Calculated properties

## α-cristobalite SiO2(101) with a single-silanol density of 4.9 nm⁻², band of the Si-O stretch of O bonded to Hf and Si (mixed with the Hf-O stretch of O bonded to Hf and Si; one mode per cell) at the reacting site before the step O-HfCl3* + H2 → O-HfHCl2* + HCl (earlier: HfCl4 binds at O-H and loses Cl as HCl), in-plane cell area of 1.6 nm²
GGA-PBEsol results
mean length of the stretching bonds: 1.629 Å